Computed values

When the reaction cyclo[CH(SiI2)CHCHCHCH]* → cyclo[CH(SiI)CHCHCHCH]* + I* on Co/Si-terminated CoSi(100) is calculated with harmonic transition-state theory on RPBE//rev-vdW-DF2 (remark: a bond is so stretched that an adsorbate may be little more than its pieces), the log10 of the forward rate constant in s⁻¹ at 200 °C is 9.4, the log10 of the forward rate constant in s⁻¹ at 300 °C is 9.9 and the log10 of the forward rate constant in s⁻¹ at 400 °C is 10.3.
When the reaction N2H4* → NH2NH* + H* on Rh(111) precovered with 7.9 NH per nm² (1.01 nm² cell) is calculated with harmonic transition-state theory on RPBE//rev-vdW-DF2 (remark: the layer rearranges into a higher form than its reference, and a lower one may exist; the reactant is unbound in this method, so this means little), the log10 of the forward rate constant in s⁻¹ at 200 °C is 0.8, the log10 of the forward rate constant in s⁻¹ at 300 °C is 3.0 and the log10 of the forward rate constant in s⁻¹ at 400 °C is 4.5.
We ran harmonic transition-state theory on RPBE//rev-vdW-DF2 on the reaction Ru(PhEt)(chd)* + O* → Ru(cyclo[CH2CHCHCHCHCH])(PhEt)* + OH* on Ru(10-15) (PhEt: ethylbenzene, chd: 1,3-cyclohexadiene) (remark: a bond is so stretched that an adsorbate may be little more than its pieces; the barrier may be far too high, as the path may not begin at the reactant's lowest pose) and found that its log10(k$_f$/s⁻¹) at 200 °C, per site at unit coverages is -5.2, its log10(k$_f$/s⁻¹) at 300 °C, per site at unit coverages is -2.0 and its log10(k$_f$/s⁻¹) at 400 °C, per site at unit coverages is 0.2.
When the reaction CH3C(O)CC(CH3)O* → CH3CCC(CH3)O* + O* on Al/Ni-terminated NiAl(110) is calculated with harmonic transition-state theory on rev-vdW-DF2 (remark: this method missed its lab check on barriers), the log10 of the forward rate constant in s⁻¹ at 200 °C is 6.2, the log10 of the forward rate constant in s⁻¹ at 300 °C is 7.3, the log10 of the forward rate constant in s⁻¹ at 400 °C is 8.1 and the log10 of the reverse rate coefficient in s⁻¹ per surface site at 300 °C, for unit coverages of the reacting species is 4.5.
When CH$_2$C(a) → CH$_2$(a) + C(a) on the tungsten (110) surface is calculated with harmonic transition-state theory on r2SCAN+rVV10//rev-vdW-DF2 (remark: the same calculation in rev-vdW-DF2 missed its lab check on barriers), the log10 of the forward rate constant in s⁻¹ at 200 °C is 1.5, the log10 of the forward rate constant in s⁻¹ at 300 °C is 3.6, the log10 of the forward rate constant in s⁻¹ at 400 °C is 5.0 and the log10 of the reverse rate coefficient in s⁻¹ per surface site at 300 °C, for unit coverages of the reacting species is -1.2.
We ran harmonic transition-state theory on r2SCAN+rVV10//rev-vdW-DF2 on the reaction C$_2$H$_5$* + O* → C$_2$H$_4$* + OH* on the Mo(110) surface (remark: the same calculation in rev-vdW-DF2 missed its lab check on barriers) and found that its log10(k$_f$/s⁻¹) at 200 °C, per site at unit coverages is 0.4, its log10(k$_f$/s⁻¹) at 300 °C, per site at unit coverages is 2.6, its log10(k$_f$/s⁻¹) at 400 °C, per site at unit coverages is 4.2 and its log10 of the reverse rate coefficient in s⁻¹ per surface site at 300 °C, for unit coverages of the reacting species is 7.4.
We ran harmonic transition-state theory on RPBE//rev-vdW-DF2 on CF$_3$C(O)CC(O)O(a) → CF$_2$C(O)CC(O)O(a) + F(a) on the Cu(111) facet and found that its log10 of the forward rate constant in s⁻¹ at 200 °C is 2.3, its log10 of the forward rate constant in s⁻¹ at 300 °C is 4.2, its log10 of the forward rate constant in s⁻¹ at 400 °C is 5.5 and its log10 of the reverse rate coefficient in s⁻¹ per surface site at 300 °C, for unit coverages of the reacting species is 10.4.
When the decomposition of adsorbed SiHF to adsorbed SiF and adsorbed H on the silicon-terminated (10$\bar{1}$1) face of hexagonal MoSi$_2$ is calculated with harmonic transition-state theory on rev-vdW-DF2 (remark: this method missed its lab check on barriers; an earlier saddle may be higher; no saddle was found on the path), the log10 of the forward rate constant in s⁻¹ at 200 °C is 12.4, the log10 of the forward rate constant in s⁻¹ at 300 °C is 12.5, the log10 of the forward rate constant in s⁻¹ at 400 °C is 12.7 and the log10 of the reverse rate coefficient in s⁻¹ per surface site at 300 °C, for unit coverages of the reacting species is 8.7.
We ran harmonic transition-state theory on RPBE//rev-vdW-DF2 on the reaction COH* → CO* + H* on Ru/Si-terminated CsCl-type RuSi(110) and found that its log10 of the forward rate constant in s⁻¹ at 200 °C is 8.0, its log10 of the forward rate constant in s⁻¹ at 300 °C is 8.9, its log10 of the forward rate constant in s⁻¹ at 400 °C is 9.6 and its log10 of the reverse rate coefficient in s⁻¹ per surface site at 300 °C, for unit coverages of the reacting species is -6.1.
When H abstraction from adsorbed AlH$_3$(N(CH$_3$)$_3$), giving AlH$_2$(N(CH$_3$)$_3$)* + H*, on Ni(111) is calculated with harmonic transition-state theory on optB88-vdW//rev-vdW-DF2 (remark: the same calculation in rev-vdW-DF2 missed its lab check on barriers; it probably has a faster way to split), the log10 of the forward rate constant in s⁻¹ at 200 °C is 13.0, the log10 of the forward rate constant in s⁻¹ at 300 °C is 13.1, the log10 of the forward rate constant in s⁻¹ at 400 °C is 13.1, the log10 of the reverse rate coefficient in s⁻¹ per surface site at 300 °C, for unit coverages of the reacting species is 11.2 and the reactive sticking coefficient at 300 °C (log10) is 0.0.
When HCOO(a) → HCO(a) + O(a) on the Ir(211) facet is calculated with harmonic transition-state theory on rev-vdW-DF2 (remark: this method missed its lab check on barriers), the log10 of the forward rate constant in s⁻¹ at 200 °C is -1.5, the log10 of the forward rate constant in s⁻¹ at 300 °C is 0.9, the log10 of the forward rate constant in s⁻¹ at 400 °C is 2.6 and the log10 of the reverse rate coefficient in s⁻¹ per surface site at 300 °C, for unit coverages of the reacting species is 0.6.
We ran harmonic transition-state theory on optB88-vdW//rev-vdW-DF2 on TaI_ads + H_ads -> Ta_ads + HI_ads on Al$_3$Ta(110) (Al-terminated) (remark: the same calculation in rev-vdW-DF2 missed its lab check on barriers; a lower minimum lies just before the saddle) and found that its log10(k$_f$/s⁻¹) at 200 °C, per site at unit coverages is -8.6, its log10(k$_f$/s⁻¹) at 300 °C, per site at unit coverages is -4.7 and its log10(k$_f$/s⁻¹) at 400 °C, per site at unit coverages is -1.9.
We ran harmonic transition-state theory on optB88-vdW//rev-vdW-DF2 on dissociation of adsorbed SiH$_2$Cl$_2$ into SiH$_2$Cl* and Cl* on Si-terminated t-WSi$_2$(112) (tetragonal) (remark: the same calculation in rev-vdW-DF2 missed its lab check on barriers) and found that its log10 of the forward rate constant in s⁻¹ at 200 °C is 6.9, its log10 of the forward rate constant in s⁻¹ at 300 °C is 7.8, its log10 of the forward rate constant in s⁻¹ at 400 °C is 8.4, its log10 of the reverse rate coefficient in s⁻¹ per surface site at 300 °C, for unit coverages of the reacting species is -3.0 and its reactive sticking coefficient at 300 °C (log10) is -4.2.
We ran harmonic transition-state theory on RPBE//rev-vdW-DF2 on cyclo[CH$_2$CH$_2$CH$_2$CHCH]* + * → cyclo[CH$_2$CH$_2$CHCHCH]* + H* on CoSi$_2$(110) (Co/Si-terminated) and found that its log10 of the forward rate constant in s⁻¹ at 200 °C is 3.3, its log10 of the forward rate constant in s⁻¹ at 300 °C is 5.0, its log10 of the forward rate constant in s⁻¹ at 400 °C is 6.2, its log10 of the reverse rate coefficient in s⁻¹ per surface site at 300 °C, for unit coverages of the reacting species is 10.4 and its reactive sticking coefficient at 300 °C (log10) is -9.8.